First-principles data

compound & system & functional & remark & Gibbs energy of reaction at 25 °C [kJ/mol] \\
\hline
transformation of H$_{2}$O$_{2}$ plus GeH$_{4}$ into H$_{2}$O plus GeH$_{3}$(OH) under aqueous conditions & non-ionized species at 1 mol·L⁻¹ in pure water, solvent not modeled explicitly & ωB97M-V/C-PCM//B3LYP-D4 & checked against only a few measurements & -348.2 \\
transformation of H$_{2}$O plus SiH$_{2}$(SiH$_{3}$)$_{2}$ into SiH$_{2}$(OH)(SiH$_{3}$) plus SiH$_{4}$ under aqueous conditions & non-ionized species at 1 mol·L⁻¹ in pure water, solvent not modeled explicitly & r2SCAN-D4/SMD//B3LYP-D4 & checked against only a few measurements & -63.9 \\